First-principles data

When gaseous MoMe(CO)2⁻ (triplet, anion of: dicarbonyl(methyl)molybdenum) is calculated with ωB97M-V//ωB97X-D3(BJ) (remark: a ground state's spin is unsure), the singlet energy relative to the triplet (without ZPE) is 0.10 eV.